Computed values

Within PET-MAD-S 1.6 (machine-learned potential), monoclinic Cu1 Mg1 Zn1 (No. 6) (remark: doubtful) is found to have a formation energy of -0.07 eV atom⁻¹.

Hf3Se (Cmcm) was studied in DFT-r2SCAN, where its formation energy equals -0.63 eV atom⁻¹.

SrLi2S2 (P-3m1) was studied in vdW-DF3-opt2, where its formation energy equals -1.81 eV atom⁻¹.

Within DFT-PBEsol, monoclinic In2 Se4 Sn1 (No. 12) is found to have a formation energy of -0.46 eV atom⁻¹.